DFT results

* tungsten carbide [P-6m2], Y dopant on a W site (Y_W): r²SCAN q_Bader(Y) 1.60 e, magnetic moment on the Y atom 0.08 μB, relaxation volume 8.0 Å³, nearest Y–C separation 2.33 Å, nearest Y–W separation 2.86 Å
* corundum (aluminum oxide), Y–Si complex (Y_Al–Si_Al), charge -1, atom: Y with 6 O at 2.15 to 2.22 Å and 1 Si at 2.61 Å, part of the defect: r²SCAN net Bader charge on Y in the ground state 2.06 e
* Rh [Fm-3m], cleavage through a sheet of Y on Rh sites in the (111) plane, 4.0 Y per nm² or 1 per 4 primitive cells of the plane, neutral cell, cut between atomic planes 2.19 Å apart, with Y in the crystal before cleaving: r²SCAN (remark: r2SCAN probably overstates the clean faces' magnetism) q_Bader(Y) 1.58 e, nearest Y–Rh separation 2.687 Å, dilation normal to the plane of the sheet 0.23 Å
* HfZrO4 [Pc], N on O's site next to Y on Hf's site, polar orthorhombic phase, Hf and Zr in alternate (001) planes, charge 0, on the O site with 2 Zr at 2.04 to 2.16 Å and 1 Hf at 2.13 Å, atom: Y with 7 O at 2.17 to 3.02 Å and 1 N at 2.40 Å, part of the defect: r²SCAN net Bader charge on Y in the ground state 2.23 e